Within r2SCAN ΔSCF on r2SCAN+rVV10 geometries, an F atom (bonded to 2 Zn of the surface) of the adsorbed product of the step WF6 → WF5* + F* on unfunctionalized (10-10) face of ZnO in the wurtzite structure (surface coverage 0.75 nm⁻²) (remark: not checked against measurements; the product may have lower forms) is found to have a core-level F 1s binding-energy shift (relative to F bonded to W in gaseous WF6) of -4.42 eV, an initial-state part of the F 1s shift (relative to F bonded to W in gaseous WF6) of -3.07 eV and a final-state (screening) part of the F 1s shift (relative to F bonded to W in gaseous WF6) of -1.35 eV.